Simulation summary

Within r2SCAN meta-GGA, Si (Fd3̄m, No. 227) (under [110] uniaxial tensile stress) is found to have a distance between the Si-Si neighbours that the load stretches most (at 0% tensile strain) of 2.356 Å, a distance between the Si-Si neighbours that the load stretches most (at 1% tensile strain) of 2.365 Å, a distance between the Si-Si neighbours that the load stretches most (at 2.5% tensile strain) of 2.378 Å, a distance between the Si-Si neighbours that the load stretches most (at 5% tensile strain) of 2.403 Å, a distance between the Si-Si neighbours that the load stretches most (at 7.5% tensile strain) of 2.429 Å and a distance between the Si-Si neighbours that the load stretches most (at 10% tensile strain) of 2.456 Å.